[r2SCAN meta-GGA] tetragonal CrNi2Pt9 (space group P4/mmm): DOS(E_F) = 1.27 per eV per atom
[r2SCAN meta-GGA] tetragonal Sr2Pt3AgSi4 (space group P-4m2): DOS(E_F) = 0.40 per eV per atom
[r2SCAN meta-GGA] orthorhombic Sc5AgIn6 (space group Immm): DOS(E_F) = 0.52 per eV per atom
[r²SCAN+rVV10] orthorhombic TaRuS4 (space group Amm2): DOS(E_F) = 0.32 per eV per atom
[r2SCAN meta-GGA] Ta6MoMn5 (space group Cmmm): DOS(E_F) = 0.45 per eV per atom
[r2SCAN meta-GGA] orthorhombic LaRhAl (space group Pnma): DOS(E_F) = 0.54 per eV per atom
[r2SCAN meta-GGA] Ca2MgPt2Sn3 (space group Cm): DOS(E_F) = 0.37 per eV per atom
[r2SCAN meta-GGA] monoclinic Ni2Zn2Ga (space group C2/m): DOS(E_F) = 0.28 per eV per atom
[r2SCAN meta-GGA] V3W3B8 (space group Pmm2): DOS(E_F) = 0.32 per eV per atom
[r²SCAN+U+rVV10] Au2VBr6 (space group C2/c): DOS(E_F) = 0.30 per eV per atom
[r2SCAN meta-GGA] Cu2GeF6 (space group P42/mnm): DOS(E_F) = 0.069 per eV per atom
[r²SCAN+rVV10] La3As2 (space group R-3m): DOS(E_F) = 0.33 per eV per atom
[r2SCAN meta-GGA] tetragonal Sc2HfZn5 (space group I4/mmm): DOS(E_F) = 0.44 per eV per atom
[r2SCAN meta-GGA] Y4AuInO (space group Cmcm): DOS(E_F) = 0.29 per eV per atom
[r2SCAN meta-GGA] Fe2Pd8Te (space group C2/m): DOS(E_F) = 0.60 per eV per atom
[r2SCAN meta-GGA] cubic PdAgAl2 (space group Fm-3m): DOS(E_F) = 0.20 per eV per atom
[r2SCAN meta-GGA] monoclinic MoFePt4 (space group C2/m): DOS(E_F) = 0.54 per eV per atom
[r2SCAN meta-GGA] hexagonal TiTaGaN (space group P-6m2): DOS(E_F) = 0.48 per eV per atom
[r2SCAN meta-GGA] tetragonal HfZn2Ge (space group P4/mmm): DOS(E_F) = 0.34 per eV per atom
[r2SCAN meta-GGA] monoclinic Pd2InGe (space group P2_1/m): DOS(E_F) = 0.40 per eV per atom
[r²SCAN+rVV10] monoclinic Ca2AgAuBi2 (space group Pm): DOS(E_F) = 0.035 per eV per atom
[r2SCAN meta-GGA] orthorhombic Sr6MgAg5 (space group Immm): DOS(E_F) = 0.91 per eV per atom
[r2SCAN meta-GGA] monoclinic Cu3PdO6 (space group P2/m): DOS(E_F) = 0.24 per eV per atom
[r2SCAN meta-GGA] tetragonal Pd4Au4Sn (space group I4/mmm): DOS(E_F) = 0.37 per eV per atom